{"compound": "hcp Ru", "space_group": "P63/mmc", "system": "averaged over orientations, single crystal with fully diffuse surfaces", "method": "RPBE + a Boltzmann size-effect model", "ρ_film (5 nm, 295 K) [μΩ-cm]": 12.1, "ρ_film (10 nm, 295 K) [μΩ-cm]": 9.58, "ρ_film (20 nm, 295 K) [μΩ-cm]": 8.28, "ρ_film (50 nm, 295 K) [μΩ-cm]": 7.51}
{"compound": "6R-CaSi2", "space_group": "R-3m, No. 166", "system": "Fuchs–Sondheimer p = 0, no grain-boundary scattering, averaged over orientations", "method": "r2SCAN + a Boltzmann size-effect model", "remark": "not checked against measurements; its bulk resistivity comes from a calculation that missed its lab check", "ρ_film (5 nm, 295 K) [μΩ-cm]": 78.4, "ρ_film (10 nm, 295 K) [μΩ-cm]": 54.3, "ρ_film (20 nm, 295 K) [μΩ-cm]": 40.9, "ρ_film (50 nm, 295 K) [μΩ-cm]": 32.3}
{"compound": "CaPd2P2", "space_group": "I4/mmm, No. 139", "system": "single-crystalline, (001) top surface, I ∥ [100], specularity parameter p = 0 at all surfaces", "method": "r2SCAN + a Boltzmann size-effect model", "remark": "not checked against measurements; its bulk resistivity comes from a calculation that missed its lab check", "ρ_film (5 nm, 295 K) [μΩ-cm]": 51.7, "ρ_film (10 nm, 295 K) [μΩ-cm]": 42.5, "ρ_film (20 nm, 295 K) [μΩ-cm]": 36.8}
{"compound": "Zr2Al", "space_group": "I4/mcm", "system": "(001) top surface, current along [100], single crystal with fully diffuse surfaces", "method": "r2SCAN + a Boltzmann size-effect model", "remark": "not checked against measurements; its bulk resistivity comes from a calculation that missed its lab check", "ρ_film (5 nm, 295 K) [μΩ-cm]": 61.6, "ρ_film (10 nm, 295 K) [μΩ-cm]": 57.1, "ρ_film (20 nm, 295 K) [μΩ-cm]": 54.7}
{"compound": "ScCu2Si2", "space_group": "I4/mmm, No. 139", "system": "J ⟂ [010] within the (101) surface plane, single crystal, Fuchs-Sondheimer-type diffuse surfaces with p = 0", "method": "r2SCAN + a Boltzmann size-effect model", "remark": "not checked against measurements; its bulk resistivity comes from a calculation that missed its lab check", "ρ_film (5 nm, 295 K) [μΩ-cm]": 26.7, "ρ_film (10 nm, 295 K) [μΩ-cm]": 19.1, "ρ_film (20 nm, 295 K) [μΩ-cm]": 14.8}
{"compound": "B2 RuGa", "system": "single-crystalline, (110) top surface, I ∥ [001], specularity parameter p = 0 at all surfaces", "method": "r2SCAN + a Boltzmann size-effect model", "remark": "not checked against measurements; its bulk resistivity comes from a calculation that missed its lab check", "ρ_film (5 nm, 295 K) [μΩ-cm]": 15.1, "ρ_film (10 nm, 295 K) [μΩ-cm]": 12.6, "ρ_film (20 nm, 295 K) [μΩ-cm]": 11.4}
{"compound": "alpha-Ti", "space_group": "P63/mmc", "system": "(0001) top surface, current along [11-20], single crystal with fully diffuse surfaces", "method": "PBEsol + a Boltzmann size-effect model", "remark": "the lattice has imaginary phonons at 295 K in one or more functionals", "ρ_film (5 nm, 295 K) [μΩ-cm]": 61.8, "ρ_film (10 nm, 295 K) [μΩ-cm]": 55.0, "ρ_film (20 nm, 295 K) [μΩ-cm]": 51.8}
{"compound": "tetragonal WSi2", "system": "single-crystalline, (111) top surface, I ∥ [1-10], specularity parameter p = 0 at all surfaces", "method": "r2SCAN + a Boltzmann size-effect model", "remark": "not checked against measurements; its bulk resistivity comes from a calculation that missed its lab check", "ρ_film (5 nm, 295 K) [μΩ-cm]": 51.0, "ρ_film (10 nm, 295 K) [μΩ-cm]": 33.8, "ρ_film (20 nm, 295 K) [μΩ-cm]": 23.8}